First-principles data

Formula & Symmetry & Case & Method & Remark & Result \\
\hline
Au3VS3Se & R3m, no. 160 & - & MACE-MPA-0 (machine-learned potential) & - & volume 26.8 Å³ per atom \\
Sr2SeH2 & I4/mmm, no. 139 & +2.25% shear, axes [110] and [001] & LDA & without LO-TO splitting & top optical phonon 951 cm⁻¹ \\
Ba2AuP & R3m, no. 160 & - & LC-ωPBE & - & calculated band gap 5.14 eV \\
Pb3SnS4 & R-3m, no. 166 & - & PBEsol & - & volume 25.2 Å³ per atom \\
lanthanum scandate (LaScO3) & R-3, no. 148 & - & r2SCAN+D3(BJ) & - & energy of formation -3.74 eV per atom \\
WTiSe3Te & P3m1, no. 156 & -4.5% biaxial strain in (0001), no Poisson relaxation & rVV10 & without LO-TO splitting & top optical phonon 335 cm⁻¹ \\
LaY4Au & P4/mmm, no. 123 & - & HSEsol+SOC & - & volume 29.6 Å³ per atom \\
PtAu5 & C2/m, no. 12 & P = 8 GPa & r2SCAN & - & volume 16.4 Å³ per atom \\
In2GaTe3 & P-3m1 & - & HSE06 & - & density of states within about 0.2 eV of the Fermi level 0.408 states/eV per atom \\
Cs3PS3 & R3m & -1.5% uniaxial strain along [1-100] & DD-RSH-CAM & - & calculated smallest direct gap 4.431 eV \\
MgCd4Te5 & I-4m2, no. 119 & - & PBEsol & - & hole mass (harmonic mean over directions) 0.199 m_e; shear modulus (Hill average) 13.55 GPa; Young's modulus (Hill average) 36.55 GPa; elastic constant C11 62.44 GPa; elastic constant C12 24.00 GPa \\
zinc-blende SiGe & F-43m & -1% biaxial strain in the (110) plane & r2SCAN & - & calculated smallest direct gap 2.205 eV \\
Zr2CrIr & Cmmm, no. 65 & - & r2SCAN & - & net moment 0.25 μB per atom \\
MgInAlO4 & R3m, no. 160 & +1% axial strain in the [0001] direction & PBEsol & - & energy relative to the unstrained cell 0.625 meV/atom; uniaxial stress, positive in tension 1.974 GPa \\
Pb2GeSiS8 & C2/m & - & SCAN+rVV10 & - & density of states within about 0.4 eV of the Fermi level 0.338 states/eV per atom \\
CsKSe & F-43m, no. 216 & - & HSE06 & - & density 3.098 g/cm³; mean distance to the nearest neighbour 3.522 Å; lattice constant a 8.134 Å; mean distance from the Se site to its 8 nearest neighbours 3.522 Å \\